Calculated properties

When a Ti atom (bonded to 4 Cl, and to O of the surface) of intact adsorbed TiCl4 on MgO(111) (hydroxylated, bridging OH: 13.1 nm⁻²) (surface coverage 1.09 nm⁻²) is calculated with HSE06 ΔSCF on r²SCAN+rVV10 geometries (remark: not checked against measurements; a bond of the surface opens; less sure, as electrons probably drifted into a level that the hole pulls down; less sure for a transition metal in a compound), the core-level Ti 2p3/2 binding-energy shift (relative to Ti bonded to 4 Cl in gaseous TiCl4) is -4.53 eV.
We ran ωB97X-D3(BJ) on gaseous BOCl⁺ (doublet, cation of: chlorooxoboron) and found that its B-O distance is 1.303 Å, its B-Cl distance is 1.607 Å and its Cl-B-O angle is 180 degrees.
When a gain peak (mostly the bend of CH bonded to two C and Ru; the higher in wavenumber of 2 such) in the infrared difference spectrum (after less before, reacting groups only, field normal to the surface, 20 cm-1 line width) of the step O-H* + Ru(EtCp)(dmpd) → O-Ru(EtCp)* + Hdmpd (dmpd = 2,4-dimethylpentadienyl) on low-cristobalite SiO$_2$(101) (single-silanol coverage: 4.9 nm⁻²) (in-plane cell area of 1.6 nm²) is calculated with r²SCAN+rVV10 (remark: such values missed their lab check in r2SCAN+rVV10; the product may have lower forms), the harmonic wavenumber is 1394 cm-1.
When a free-standing (001) slab of polar orthorhombic (Pca21) HfO$_2$ with 8 cation layers (polar axis along c, clean surfaces, labeled by the as-cut polarization) is calculated with one-shot HSE06 on r²SCAN+rVV10 orbitals and geometries (remark: not checked against measurements), the energy of the crystal that it was cut from relative to the bulk monoclinic (P21/c) phase is 71.9 meV per cation.
When wurtzite-structure Al$_{0.75}$Sc$_{0.25}$N containing 2.08 at.% magnesium and 2.08 at.% silicon relative to total cations (unstressed single-domain crystal, disorder represented by a single Al$_{34}$Sc$_{12}$SiMgN$_{48}$ quasirandom cell) is calculated with DFT (LDA) (remark: the same calculation in r2SCAN+rVV10 missed its lab check), the piezoelectric constant d33 is 18.0 pm/V, the piezoelectric constant d31 is -6.7 pm/V, the piezoelectric constant d15 is -3.1 pm/V and the piezoelectric constant d33,f of a clamped film (along c) is 10.30 pm/V.
We ran DD-r²SCAN on a vacancy on the In sublattice ($\mathrm{V_{In}}$) in cubic indium oxide (6-coordinate In site, mean In–O bond length 2.18 Å, spin-only moments 1 μB (charge -2) and 0 μB (charge -3), charge -2 in a higher-lying local minimum) (remark: one charge is never the lowest (negative U); such values missed their lab check) and found that its relaxation energy (charge -2, from the geometry of charge -3) is 1.11 eV, its Huang Rhys factor (charge -2, from the geometry of charge -3) is 34, its effective phonon energy (charge -2, along the -2/-3 configuration coordinate) is 28 meV, its relaxation energy (charge -3, from the geometry of charge -2) is 1.24 eV, its Huang Rhys factor (charge -3, from the geometry of charge -2) is 34 and its effective phonon energy (charge -3, along the -2/-3 configuration coordinate) is 33 meV.
When the reaction O(surface) + 2 HBr(g) → 2 Br(surface) + H2O(g) on initially bare rutile TiO2(110), after replacing 0.9 O per nm² by 2 Br each (1.15 nm² cell) is calculated with r²SCAN+rVV10 (remark: not checked against measurements; a rebuilt layer, which a real surface needn't reach; sensitive to the slab's thickness), the mean reaction energy (from zero up to this coverage) is -1.35 eV.
We ran r²SCAN+rVV10 on a periodic (110) heterostructure of alternating B1-phase MgO and CaO layers (2 and 2 cation planes in turn, stress-free, space group Pmmn, pseudocubic axes a ≤ b) (remark: not checked against measurements) and found that its lattice constant a is 4.470 Å, its lattice constant b is 4.470 Å, its lattice constant c is 4.579 Å, its volume per formula unit is 22.88 Å³ and its largest deviation of a cell angle from 90° is 0.9 degrees.